First-principles data

HSE06@PBE gives t-hafnium oxide a theoretical E_gap of 6.36 eV. When HfO2 (phase not stated) is measured, the band gap is 5.68 eV (approximate value).